Simulation summary

With an estimate of the branch point (r²SCAN+rVV10), we obtain for BaGeS3 (P21/c) a height of the branch point above the valence-band top of 1.51 eV. Calculations on Zn2PN3 (Cmc2_1) with an estimate of the branch point (r²SCAN) yield a height of the branch point above the valence-band top of 1.84 eV. With an estimate of the branch point (r²SCAN+rVV10), we obtain for Cd4TeSe3 (Pmm2) a height of the branch point above the valence-band top of 0.98 eV. With an estimate of the branch point (r²SCAN+rVV10), we obtain for Pb2TeSe (R-3m) a height of the branch point above the valence-band top of 0.21 eV. Calculations on InAl3Sb4 (P-43m) with an estimate of the branch point (r²SCAN+rVV10) yield a height of the branch point above the valence-band top of 0.31 eV. With an estimate of the branch point (r²SCAN+rVV10), we obtain for Ge3Te2Se (P3m1) a height of the branch point above the valence-band top of -0.35 eV. With an estimate of the branch point (r²SCAN), we obtain for strontium trisulfide (Pc) a height of the branch point above the valence-band top of 0.17 eV. With an estimate of the branch point (r²SCAN+rVV10), we obtain for silicon monotelluride (Cmc2_1) a height of the branch point above the valence-band top of -0.15 eV. Calculations on chalcopyrite magnesium germanium arsenide with an estimate of the branch point (r²SCAN+rVV10) yield a height of the branch point above the valence-band top of 0.35 eV. With an estimate of the branch point (r²SCAN), we obtain for Zn3TeSe2 (Cc) a height of the branch point above the valence-band top of 1.02 eV. With an estimate of the branch point (r²SCAN), we obtain for BaAs2P (C2/m) a height of the branch point above the valence-band top of 0.14 eV. Calculations on In3AsP2 (Cc) with an estimate of the branch point (r²SCAN+rVV10) yield a height of the branch point above the valence-band top of 0.47 eV. With an estimate of the branch point (r²SCAN+rVV10), we obtain for Ge8Te7Se (R3m) a height of the branch point above the valence-band top of -0.34 eV. With an estimate of the branch point (r²SCAN), we obtain for calcite-type GaBO3 (R-3c) a height of the branch point above the valence-band top of 3.49 eV. With an estimate of the branch point (r²SCAN+rVV10), we obtain for BaCdPF (P4/nmm) a height of the branch point above the valence-band top of 0.07 eV. Calculations on TlIn2GaTe4 (I222) with an estimate of the branch point (r²SCAN) yield a height of the branch point above the valence-band top of 0.14 eV. With an estimate of the branch point (r²SCAN), we obtain for Zn4Se3S (R3m) a height of the branch point above the valence-band top of 1.22 eV. With an estimate of the branch point (r²SCAN+rVV10), we obtain for chalcopyrite BeSnAs2 a height of the branch point above the valence-band top of 0.04 eV. Calculations on Ca6Sn2O (Fm-3m) with an estimate of the branch point (r²SCAN) yield a height of the branch point above the valence-band top of 0.10 eV. With an estimate of the branch point (r²SCAN), we obtain for beta-GaO(OH) (Pmn21) a height of the branch point above the valence-band top of 3.70 eV. With an estimate of the branch point (r²SCAN+rVV10), we obtain for alpha-cadmium diphosphide a height of the branch point above the valence-band top of 0.41 eV. With an estimate of the branch point (r²SCAN), we obtain for lead sesquioxide (P2_1/c) a height of the branch point above the valence-band top of 1.36 eV. With an estimate of the branch point (r²SCAN), we obtain for CaGa4O7 (C2/c) a height of the branch point above the valence-band top of 2.93 eV. Calculations on chalcopyrite zinc silicon arsenide with an estimate of the branch point (r²SCAN+rVV10) yield a height of the branch point above the valence-band top of 0.14 eV.